compound	space group	system	method	remark	result
the gas-phase dissociative ionization e⁻ + CoCl(CO)3 → CoCl(CO)2⁺ + CO + 2 e⁻	-	-	CCSD(T)//ωB97X-D3(BJ)	not checked against measurements; some of this molecule's thresholds have a large triples correction; a ground state's spin is unsure	thermochemical onset at 0 K 9.71 eV
cubic RuAl (ruthenium monoaluminide)	No. 221	vacancy-mediated migration of antimony, substitutional on the Al site, paired with V_Al	RPBE on r²SCAN geometries	not checked against measurements; a structure wasn't relaxed in its final electronic state; activation energies built on it missed their lab check	barrier to long-range 3D migration 3.04 eV; highest saddle-point energy for solute jumps, relative to the most stable solute–vacancy pair 3.04 eV
AlN(10-10), with one OH on each top Al and one H on each top N	-	etch step *Al + *OH + HF(g) + NH3(g) → *Al-F + H2O(g) + NH3(g) (HF turning OH into H2O, with NH3 as the proton's relay), 0.93 nm² cell	r²SCAN+rVV10	the surface is metastable, as it has a lower form	post-reaction outward dipole of the simulation cell minus that of the pre-reaction surface (any gas-phase product excluded) -0.11 e Å
amorphous In-Zn oxide (In:Zn = 5:1)	-	Zn atom (bonded to 4 O at 1.93 to 2.08 Å), defect-free, quenched sample 7	LAK on r²SCAN geometries	such values missed their lab check; a learned potential made the glass	⁶⁷Zn quadrupolar coupling constant C_Q -20.4 MHz